Compound & Space group & Theory & Cell volume per atom [Å³ per atom] \\
\hline
Mg3AuZn8 & R3m & r²SCAN & 15.6 \\